- gas-phase dissociative electron attachment e⁻ + SnCl3(NEt2) → SnCl2(NEt2)⁻ + Cl: B2GP-PLYP-D3(BJ)//ωB97X-D3(BJ) (remark: not checked against measurements) thermochemical reaction threshold ΔE(0 K) 0.19 eV
- CoSi2 (Fm-3m), Ni on Co's site: optB86b-vdW on r2SCAN geometries (remark: not checked against measurements) E_sol(Ni), μ_Ni = E_bulk(Ni), μ_Co = E_bulk(Co) 0.01 eV
- gas-phase reaction cyclo[C(CCH)CHCHCHCHCH] → cyclo[C(CCH)CHCHCCHCH] + H: optB88-vdW//PBE0-D3(BJ) (remark: not checked against measurements) molar reaction enthalpy at 298 K 463.0 kJ/mol
- gas-phase electron-impact dissociative ionization e + NClBr2 → NBr2⁺ + Cl + 2e: PBE0-D3(BJ)//ωB97X-D3(BJ) (remark: not checked against measurements) thermochemical reaction threshold ΔE(0 K) 11.14 eV